crystal & space group & theory & mean atomic volume [Å³/atom] \\
\hline
orthorhombic Ge$_{4}$SSe$_{2}$Te & Cmmm & PBEsol & 21.8 \\